First-principles data

Formula	Space group	Case	Functional	Result	expt.
B3 magnesium oxide	-	temperature: 300	r²SCAN	lattice thermal conductivity in its best direction at 300 K by the Boltzmann equation in r2SCAN 126.69 W/(m K); mean lattice thermal conductivity with one isotope of each element at 300 K by the Boltzmann equation in r2SCAN 143.08 W/(m K); share of the heat-carrying phonons' scattering that is by four-phonon collisions at 300 K by the Boltzmann equation in r2SCAN 4.0 %; free path beyond which half of the heat is carried at 300 K by the Boltzmann equation in r2SCAN 65.7 nm; lattice thermal conductivity along a at 300 K by the Boltzmann equation in r2SCAN 126.69 W/(m K); lattice thermal conductivity along b at 300 K by the Boltzmann equation in r2SCAN 126.69 W/(m K)	MgO (Fm-3m): thermal conductivity = 40 W/(m K) (ceramic, 298 K, approximate typical value, dense, fine-grained)
orthorhombic Ag2GaNbO2(AsO4)2	#33	-	r2SCAN+rVV10	shear modulus 38 GPa; Young's modulus 95 GPa	-
scheelite-type zirconium germanate	-	-	r²SCAN	density 6.00 g/cm³; energy above competing phases -12 meV/atom; cohesive energy 6.26 eV/atom	-
(310) alpha-Ta3Ge surface	-	-	r²SCAN	surface energy 2.48 J/m2	-
(0001) rhombohedral K2AuGa surface	#160	-	r2SCAN+rVV10	surface energy 0.13 J/m2	-
tetragonal Al2CTe	#92	-	r²SCAN	shear modulus 42.5 GPa; Young's modulus 110 GPa	-
monoclinic scandium oxide	#12	no spin	r²SCAN	formation energy -3.78 eV/atom	Sc2O3 (Ia-3): formation enthalpy = -3.9774 eV/atom (298 K)
tetragonal GaBF4	#121	-	DD-r2SCANH with spin-orbit coupling	excess of the least direct gap over the band gap by DD-r2SCANH 0.21 eV	-